formula & symmetry & theory & result \\
\hline
ZrGeAs & P4/nmm & r²SCAN & bulk modulus B$_{0}$ 117 GPa \\
MnPd$_{2}$Sc & P4/mmm & r²SCAN & wavelength of the reflectance dip 480 nm; R$_{min}$ at the reflectivity dip 39 % \\
N$_{4}$SiTi$_{3}$ & Pm$\bar{3}$m & r²SCAN & optical absorption per unit volume of a small spherical particle in water between 400 and 700 nm 37 μm²/μm³; optical absorption per unit volume of a small spherical particle in water between 700 and 1350 nm 3.2 μm²/μm³ \\
AlPd$_{14}$Sn & P4/mmm & r²SCAN & Al-site V$_{zz}$ -0.64 ×10²¹ V/m²; η$_{Q}$(Al) 0.00; magnitude of C$_{Q}$(Al) 2.27 MHz; highest NQR transition frequency for Al 0.680 MHz; Sn-site V$_{zz}$ -2.69 ×10²¹ V/m²; η$_{Q}$(Sn) 0.00 \\